First-principles data

PtRh2MgB (P4/mmm), Ga atom occupying a B lattice site, 1 of 8 replaced by r²SCAN+SOC => DOS within ~0.4 eV of E_F 0.623 states/eV per atom
Ga5ZnO8 (I-4m2) by HSE03 => DOS within ~0.4 eV of E_F 0.074 states/eV per atom
Nb8ReN9 (R3m), far pair by HSEsol => DOS within ~0.4 eV of E_F 0.228 states/eV per atom
Sn4Rh (C2/m) by GGA-PBEsol => DOS within ~0.4 eV of E_F 0.405 states/eV per atom
NbS (P-3m1), C atom occupying a S lattice site, 1 of 18 replaced by HSE => DOS within ~0.4 eV of E_F 0.488 states/eV per atom
Ag2SbTe2Se (Cm), neutral Se-on-Ag antisite defect, cell size N_atoms = 36 by r²SCAN (remark: doubtful: the average over energy may be far from the value at the Fermi level itself, and can even change the other way) => DOS within ~0.4 eV of E_F 0.520 states/eV per atom
CuUP2 (I4/mmm), As atom occupying a P lattice site (4-fold site), As doping level: 12.5% by r²SCAN => DOS within ~0.4 eV of E_F 0.679 states/eV per atom, spin polarization around the Fermi energy 65.28 %, total spin moment m_s of the cell 8.122 μ_B, largest atomic spin magnetic moment 2.001 μ_B
SnNiHf4 (P4/mcc) by GGA-PBEsol => DOS within ~0.4 eV of E_F 1.075 states/eV per atom, G_VRH 45.21 GPa, Hill Young's modulus E_H 121.2 GPa, elastic stiffness coefficient c11 189.6 GPa, elastic stiffness coefficient c12 105.0 GPa, elastic stiffness coefficient c13 92.40 GPa
L12 SnPt3 (Pm-3m), Zn atom occupying a Pt lattice site, 1 of 24 replaced by r²SCAN => DOS within ~0.4 eV of E_F 0.297 states/eV per atom
WTa3 (P4/mmm) by rVV10 => DOS within ~0.4 eV of E_F 1.089 states/eV per atom
FeCdGe2O6 (C2/c) by GGA-PBEsol => DOS within ~0.4 eV of E_F 0.250 states/eV per atom, spin polarization around the Fermi energy -91.36 %, largest atomic spin magnetic moment 3.634 μ_B
Zr3W3Al2C4 (P-3m1), neutral Al vacancy, 48-atom cell by r²SCAN => DOS within ~0.4 eV of E_F 0.380 states/eV per atom
Sc2Ni4GaGe3 (P-4m2), Zn substituting for Ge (4-fold site), 1 in 12 by r²SCAN+SOC => DOS within ~0.4 eV of E_F 0.616 states/eV per atom
Pd2AsTe (P21/c), Ge substituting for As, 1 in 8 by r²SCAN => DOS within ~0.4 eV of E_F 0.444 states/eV per atom
FeZr5Sb3 (P63/mcm), Bi atom occupying a Sb lattice site, 1 of 12 replaced by HSE => DOS within ~0.4 eV of E_F 0.487 states/eV per atom, spin polarization around the Fermi energy 10.71 %
PtIrBaS2O4 (C2) by r²SCAN => DOS within ~0.4 eV of E_F 0.349 states/eV per atom, spin polarization around the Fermi energy -27.19 %, largest atomic spin magnetic moment 1.219 μ_B
Zr2NbCN2 (I4/mmm) by r²SCAN+SOC => DOS within ~0.4 eV of E_F 0.302 states/eV per atom
CoPTe (Pmn21), neutral Te-on-P antisite defect, cell size N_atoms = 24 by r²SCAN => DOS within ~0.4 eV of E_F 0.342 states/eV per atom
Pt2CuAl (P4/mmm), Ge substituting for Pt, 1 in 16 by r²SCAN+SOC => DOS within ~0.4 eV of E_F 0.276 states/eV per atom
Co7Ni5 (Pmm2), neutral Co vacancy (site 1 of 5), 36-atom cell by GAM => DOS within ~0.4 eV of E_F 1.138 states/eV per atom, spin polarization around the Fermi energy -76.97 %, total spin moment m_s of the cell 45.8 μ_B, largest atomic spin magnetic moment 1.871 μ_B
La2Pd4InSi3 (P-4m2), Au substituting for Pd (site 3 of 3), 1 in 16 by WC => DOS within ~0.4 eV of E_F 0.568 states/eV per atom
Ni5CuGe2 (Pbam), Bi substituting for Ge, 1 in 8 by r²SCAN => DOS within ~0.4 eV of E_F 0.535 states/eV per atom
Pd7MgAs2Te2 (I4/mmm), S atom occupying a Te lattice site, 1 of 4 replaced by HSEsol => DOS within ~0.4 eV of E_F 0.331 states/eV per atom
LaPdGa (P-6m2), Pt substituting for Pd, 16.7% Pt by WC => DOS within ~0.4 eV of E_F 0.753 states/eV per atom